When dinickel boride (space group I4/mcm, No. 140) (-1.2% uniaxial strain along [001]) is calculated with PET-OMAD-S (machine-learned potential), the lowest optical phonon at the zone centre (negative if imaginary) is 149.9 cm⁻¹.
When In2Al2N2PAs (space group Pmm2, No. 25) (+1% biaxial strain in the (100) plane) is calculated with MACE-MPA-0 (machine-learned potential) (remark: doubtful: it relaxed to a cell whose proportions differ from the given one's by over 8%), the lowest optical phonon at the zone centre (negative if imaginary) is 65.43 cm⁻¹.